Computed values

According to r2SCAN+U, double perovskite Ca2CoTeO6 has a mass density of 5.11 g cm⁻³ and an energy relative to competing phases of -15 meV per atom.
According to r²SCAN, triclinic Y4Zr3O12 [P-1, No. 2] has a mass density of 5.41 g cm⁻³, an energy relative to competing phases of -13 meV per atom and an E_coh of 7.40 eV per atom.
At the r2SCAN+rVV10 level, AlF3 [Pm-3m] shows a mass density of 3.02 g cm⁻³ and an E_coh of 5.49 eV per atom. In experiments on AlF3 (R-3c), the density is 3.197 g/cm³ (293 K) and the cohesive energy is 5.35 eV per atom (heats of formation).
According to r²SCAN, MnCoSn [P63/mmc] has a mass density of 8.56 g cm⁻³, an E_coh of 3.74 eV per atom and a Fermi-level density of states of 0.36 per eV per atom. Experimentally, MnCoSn (P63/mmc) has a density of 9.17 g/cm³ (Ni2In type, 295 K, X-ray density, X-ray powder diffraction).
At the r²SCAN level, Cu2ZnTiS4 [I-42m] shows a mass density of 4.06 g cm⁻³, an energy relative to competing phases of 37 meV per atom and an E_coh of 4.12 eV per atom.
At the r2SCAN+U level, rhombohedral Mn2SnF12 [R-3, No. 148] shows a mass density of 3.84 g cm⁻³ and an energy relative to competing phases of 20 meV per atom.
At the r²SCAN level, hexagonal ThIr2C [P6222, No. 180] shows a mass density of 15.79 g cm⁻³, an energy relative to competing phases of 194 meV per atom, an E_coh of 7.41 eV per atom and a Fermi-level density of states of 0.29 per eV per atom.
According to r²SCAN, triclinic Li8O(BO3)2 [P-1, No. 2] has a mass density of 2.20 g cm⁻³ and an E_coh of 4.96 eV per atom.
At the r²SCAN level, hexagonal ScNi5 [P6/mmm, No. 191] shows a mass density of 7.50 g cm⁻³, an energy relative to competing phases of 14 meV per atom, an E_coh of 4.81 eV per atom and a Fermi-level density of states of 0.71 per eV per atom.
At the r²SCAN level, CsCu2AsO4 [I41/amd] (no spin) shows a mass density of 3.75 g cm⁻³ and an E_coh of 4.03 eV per atom.
According to r²SCAN, tetragonal Bi2ThO4F2 [I4/mmm, No. 139] has a mass density of 9.38 g cm⁻³, an energy relative to competing phases of 53 meV per atom and an E_coh of 5.27 eV per atom.
At the r²SCAN level, NaCl-type cadmium sulphide shows a mass density of 5.92 g cm⁻³, an energy relative to competing phases of 80 meV per atom and an E_coh of 2.74 eV per atom. Experimentally, CdS (P63mc) has a density of 4.84 g/cm³ (300 K). Experimentally, CdS (phase not stated) has a cohesive energy of 128 kcal/mol (atomization energy per formula unit).
At the GGA-PBE level, Cu2MgScSe4 [I-42m] shows a mass density of 4.35 g cm⁻³, an energy relative to competing phases of 122 meV per atom, an E_coh of 3.68 eV per atom and a Fermi-level density of states of 0.82 per eV per atom.
At the r²SCAN level, monoclinic Rb2VO2(AsO4) [C2, No. 5] shows a mass density of 3.58 g cm⁻³, an energy relative to competing phases of 2 meV per atom and an E_coh of 4.71 eV per atom.
According to r²SCAN, orthorhombic CsCaBi [Pnma, No. 62] has a mass density of 5.04 g cm⁻³, an energy relative to competing phases of 67 meV per atom and an E_coh of 2.54 eV per atom.
According to r2SCAN+rVV10, monoclinic BaCaCl4 [P21/c, No. 14] has a mass density of 2.95 g cm⁻³ and an E_coh of 4.50 eV per atom.